Simulation summary

## β-gallium oxide (#12), Fe dopant on a Ga site complexed with a Ge dopant on a Ga site, in its lowest form at each charge
HSE06 hybrid DFT results
remark: the pair may not be bound; not checked against measurements
relaxation volume at charge +2, Fermi level at the top of the valence band: -1.5 Å3
Ω_rel for q = +2 with EF at the conduction-band minimum: 13.3 Å3

## cuprous oxide (Cu2O) (#224), Zn dopant on a Cu site complexed with a Zn dopant on a Cu site, in its lowest form at each charge
HSE06 hybrid DFT results
remark: not checked against measurements
relaxation volume in charge state 0: 6.0 Å3
lowest (most negative or least positive) strain derivative of the formation energy among defect orientations, (001) biaxial tension, q = 0: -40 meV/%
biaxial strain coefficient of the defect formation energy ((001) plane, tensile positive), highest value over all orientations, charge state 0: 1 meV/%
strain derivative of the defect formation energy for uniaxial stress along [110] (tensile strain positive), charge state 0, minimum over defect orientations: -30 meV/%
highest slope of formation energy vs. tensile strain among defect orientations, uniaxial stress along [110], charge 0: 3 meV/%